Calculated properties

## ordered Ta0.5Nb0.5C [R3m, #160], neutral carbon-site vacancy (site 1 of 2), 28 atoms/cell
DFT-PBEsol results
electronic DOS in a window of about ±0.4 eV centered on the Fermi energy: 0.259 states/eV per atom

## NbW intermetallic [Cmmm, #65], (010) surface plane, 4.5 Å slab
DFT-r2SCAN results
specific surface energy: 2.82 J/m^2

## CdHgSSe [Cm, #8]
DFT-r2SCAN results
theoretical largest energy gap near the Fermi level: 0.267 eV
theoretical HOMO-LUMO gap: 0.267 eV

## Na5Co2S4Br [I4mm, #107], neutral cobalt self-interstitial, vs. pure elements, 36 atoms/cell
MACE-MPA-0 (machine-learned potential) results
defect formation enthalpy ΔH_f: 1.48 eV

## Ir3PtGe4 [Pm], neutral Ir vacancy (site 1 of 3), 32-atom cell
DFT-r2SCAN results
electronic DOS in a window of about ±0.4 eV centered on the Fermi energy: 0.298 states/eV per atom

## Fe2Pt3Al [Cmmm]
EAM (force field) results
volume: 13.5 Å3/atom

## CdSiSb2 [I-42d]
TASK results
effective mass of electrons: 0.07 m₀

## In2PAs [Pmn21], (100) surface, 10.6 Å film
DFT-r2SCAN results
conduction band minimum below the vacuum level: 4.03 eV

## KGdS2 (potassium gadolinium sulfide) [R-3m, #166], (11-20) surface plane, 4.0 Å slab
DFT-r2SCAN results
remark: doubtful: it includes the strain energy of another functional's geometry
specific surface energy: 0.61 J/m^2

## Fe2Pd3Au [P4/mmm]
PBEsol+DMFT results
theoretical VBM–CBM gap: 0.00 eV

## Sc4C2F3 [P-3m1, #164]
r2SCAN+D3(BJ) results
electronic DOS in a window of about ±0.2 eV centered on the Fermi energy: 0.300 states/eV per atom

## Sr4PSe2 [P2_1/m, #11]
DFT-PBEsol results
electronic DOS in a window of about ±0.4 eV centered on the Fermi energy: 0.476 states/eV per atom

## SrCo2Ga2 intermetallic [I4/mmm, #139], (100) surface plane, 8.3 Å slab
DFT-r2SCAN results
maximum site-projected spin moment: 1.677 μ_B

## PtNi2CuAl4 intermetallic [Pmmm, #47]
v2-sregTM results
electronic DOS in a window of about ±0.4 eV centered on the Fermi energy: 0.325 states/eV per atom

## MgZn2WN4 [I-42m]
DFT (LDA) results
effective mass of electrons: 0.57 m₀

## Co2Al5 intermetallic [P6_3/mmc, #194], tin-for-aluminum substitution (next to 10 Al and 3 Co), 1 in every 20 substituted
DFT-r2SCAN results
lattice parameter along the a axis: 7.682 Å
lattice parameter c: 7.535 Å
⟨d⟩ from the doped site to its 13 NNs: 2.867 Å
lattice volume change on a per-atom basis: 1.875 %

## purple plague (AuAl2) [Fm-3m], Cu substituting for Al, 1 in 32
r2SCAN+SOC results
remark: doubtful
ΔE_sub: 1.19 eV

## Sc3In3Al2N8 (scandium indium aluminum nitride) [P3m1, #156], neutral scandium-on-aluminum antisite defect (site 1 of 2), vs. pure elements, 32 atoms/cell
DFT-HSE06 results
defect formation enthalpy ΔH_f: -0.63 eV

## RhZn2Ga [P63/mmc], (0001) surface, 11.9 Å film
HSE12s results
electronic DOS in a window of about ±0.2 eV centered on the Fermi energy: 0.427 states/eV per atom

## HfTa3Mn8 [P3m1]
DFT-PBEsol results
electronic DOS in a window of about ±0.4 eV centered on the Fermi energy: 1.377 states/eV per atom
spin polarization near E_F: 1.79 %
maximum site-projected spin moment: 0.500 μ_B

## orthorhombic Pt3Si (001), 8.3 Å slab
DFT-HSE06 results
remark: doubtful: it includes the strain energy of another functional's geometry
specific surface energy: 1.83 J/m^2

## Cr4AgZnTe5Se3 [Cm]
DFT-PBEsol results
ΔH_f: -0.26 eV per atom

## A15 Ti3Ir [Pm-3n, #223], hafnium-for-titanium substitution, 1 in every 24 substituted
HSE12s results
electronic DOS in a window of about ±0.4 eV centered on the Fermi energy: 0.945 states/eV per atom

## HfNi3Ge2 (hafnium nickel germanide) [P6_3/mmc, #194], neutral germanium-on-nickel antisite defect (11-fold site), vs. pure elements, 36 atoms/cell
r2SCAN+rVV10 results
defect formation enthalpy ΔH_f: 1.83 eV

## Hf3Zr2N4 (hafnium zirconium nitride) [C2/m, #12], (110) surface plane, 12.1 Å slab
vdW-DF-C09 results
remark: doubtful: it includes the strain energy of another functional's geometry
specific surface energy: 3.15 J/m^2

## ScInGa2O6 [Cm], N substituting for O (next to 3 Ga), 1 in 18
DFT-PBEsol results
ΔE_sub: 4.48 eV

## Rh3Al4 intermetallic [R-3m, #166], (10-11) surface plane, 10.7 Å slab
DFT-r2SCAN results
specific surface energy: 1.96 J/m^2

## HfCoIn5 [P4/mmm], neutral In vacancy (12-fold site), 28-atom cell, from the pure elements
N12 results
remark: doubtful: it includes the strain energy of another functional's geometry
defect formation enthalpy ΔH_f: 0.65 eV

## Zr3S2Se3Te [Cm, #8]
rev-vdW-DF2 results
ΔH_f: -1.39 eV per atom

## KRb3AuBr2Cl [Pm, #6]
DFT-PBEsol results
polycrystalline transverse sound velocity: 1.354 km/s
Debye temperature derived from elastic moduli: 134.0 K

## SrAuSbSe3 [P2_1/m, #11]
DFT-HSE06 results
electronic DOS in a window of about ±0.4 eV centered on the Fermi energy: 0.069 states/eV per atom

## chalcopyrite zinc tin diphosphide, tungsten-for-tin substitution, 1 in every 8 substituted
DFT-r2SCAN results
lattice parameter along the a axis: 5.637 Å
lattice parameter c: 11.26 Å
⟨d⟩ from the doped site to its 4 NNs: 2.368 Å
lattice volume change on a per-atom basis: -1.114 %